DFT results

Compound; Space group; System; Functional; Remark; Result
orthorhombic BaMgSi; Pnma, no. 62; -; DFT-PBEsol; without LO-TO splitting; highest-frequency Γ mode without LO–TO splitting 260 cm⁻¹
cubic Ta3Hg; Pm-3n, no. 223; -; DFT-HSE06; -; calculated energy band gap 0.00 eV
rhombohedral SrTiF6 (strontium hexafluorotitanate); R-3m, no. 166; -; DFT-HSE06; -; calculated minimum direct band gap 6.688 eV
rhombohedral NbS2 (niobium disulphide); R-3m, no. 166; under biaxial strain of -0.5% in the (0001) plane; rVV10; -; mean atomic volume 20.2 Å^3/atom
tetragonal platinum monosulfide; -; external pressure of 6 GPa; DFT-PBEsol; -; wavenumber of the lowest-lying optical phonon at the Brillouin zone centre (negative if imaginary) 108.3 cm⁻¹
hexagonal TiAg2; P6/mmm, no. 191; -; DFT-r2SCAN; -; mean atomic volume 16.9 Å^3/atom
tetragonal BaCu2GaGe; I-4m2, no. 119; -; DFT-PBEsol; -; mean atomic volume 19.7 Å^3/atom
rhombohedral La2RuAlO6; R-3, no. 148; -; TM; -; mean atomic volume 11.7 Å^3/atom
cubic Rb2SiH6; Fm-3m, no. 225; -; DFT-r2SCAN; -; wavenumber of the lowest-lying optical phonon at the Brillouin zone centre (negative if imaginary) 87.69 cm⁻¹
orthorhombic Nb2VB4; Immm, no. 71; -; DFT-PBEsol; -; E_form -0.79 eV per atom
orthorhombic HfRuFeSi; Imm2, no. 44; -; DFT-HSE06; -; "cell parameter a 6.016 angstrom; crystal density 11.09 g/cm3; average nearest-neighbor distance ⟨dNN⟩ 2.605 angstrom; average bond length from Hf to its 8 closest atoms 2.605 angstrom"
orthorhombic ordered Zr0.5Ti0.5Ni3; Cmmm, no. 65; -; SOGGA; -; mean atomic volume 11.9 Å^3/atom
full-Heusler ZrRu2Sn; -; under biaxial strain of -1% in the (001) plane; DFT-r2SCAN; -; "N(E) within ~0.2 eV of EF 0.084 states/eV per atom; ΔE vs. the undeformed cell 4.176 meV/atom; average in-plane stress (σxx + σyy)/2 (tensile > 0) -4.077 GPa"
rhombohedral Pb3Ge7; R3m, no. 160; constrained to the Sn3Ge7 lattice; DFT-PBEsol; without LO-TO splitting; highest-frequency Γ mode without LO–TO splitting 265 cm⁻¹
tetragonal ordered SrBr1.5Cl0.5; P-4m2, no. 115; -; DFT-r2SCAN; -; E_form -2.60 eV per atom
tetragonal BaLa3Zn2; P4mm, no. 99; -; PET-OMat-S (machine-learned potential); -; wavenumber of the lowest-lying optical phonon at the Brillouin zone centre (negative if imaginary) 36.63 cm⁻¹
monoclinic ordered Sc0.25In0.5Al0.25N; C2/m, no. 12; -; DFT-PBEsol; -; bulk modulus 200 GPa
rhombohedral CsFeF6; R-3m, no. 166; -; MACE-MPA-0 (machine-learned potential); doubtful: it relaxed to a cell whose proportions differ from the given one's by over 8%; mean atomic volume 19.6 Å^3/atom
trigonal PbCdTe2; P3m1, no. 156; -; r2SCAN+rVV10; -; mean atomic volume 33.9 Å^3/atom
HfRuTe; F-43m; -; DFT (LDA); doubtful: the gap is so narrow that the bands may be inverted; hole conductivity effective mass (directional harmonic mean) 0.303 m_e
Ba4In2AlGaO10; Imm2; -; SevenNet-0 (machine-learned potential); -; Debye temperature derived from elastic moduli 371.4 K
cubic RhAu3; Pm-3m, no. 221; -; PET-OMAD-S (machine-learned potential); -; bulk modulus 188 GPa
cubic Cs2NaZnF6; Fm-3m, no. 225; -; DFT-PBEsol; -; mean atomic volume 16.4 Å^3/atom
tetragonal HfNi; P4/nmm, no. 129; -; HISS; -; "N(E) within ~0.2 eV of EF 0.798 states/eV per atom; average Fermi velocity 3.153 10⁵ m/s"